Simulation summary

- GeSn2C3 (space group P3m1), pressure: 4 GPa: rev-vdW-DF2 V/N 14.6 A^3/atom
- Ag2TaSbO6 (space group R-3), shear strain of +1.8% between the [1-100] and [0001] directions: DFT-PBEsol computed lowest direct bandgap 1.475 eV
- ZrSSe (space group C2/m): r2SCAN+D3(BJ) enthalpy of formation -1.73 eV/atom
- LiCl (space group P63mc), +0.8% uniaxial strain along [0001]: DFT-PBEsol mean high-frequency relative permittivity 2.489 [lab value: unstrained LiCl (Fm-3m): electronic permittivity = 2.78]
- IrCoAl4 (space group Cmmm), uniaxial strain ε = -1.5% along [100]: DFT-PBEsol V/N 15.6 A^3/atom
- SnGeSi2O8 (space group P3), pressure: 8 GPa: DFT (r2SCAN) V/N 15.6 A^3/atom
- tin disulfide (space group Fd-3m): PBE+D3(BJ) bulk modulus 43 GPa [lab value: SnS2 (berndtite, P-3m1): bulk modulus = 29 GPa (single crystal, isothermal, linear P-V fit to 5 GPa, static compression)]
- Pb5Si3C4 (space group Pm): revTPSS average DOS within approximately ±0.4 eV of the Fermi level 0.285 states/eV per atom
- SrMn4O6 (space group P-4m2): DFT (r2SCAN) highest spin moment of any atom 3.770 μB
- TaMoSe4, 2D form, uniaxially strained in-plane by -3%, normal to a shortest lattice vector: DFT-PBE workfunction 5.38 eV
- HfZrTi2N4 (space group Cccm): DFT (r2SCAN) average DOS within approximately ±0.4 eV of the Fermi level 0.380 states/eV per atom, energy relative to the I-4m2 ordering -8.046 meV atom⁻¹
- Sb2STe2, 2D form: HSE06@PBE (remark: doubtful) EA 4.58 eV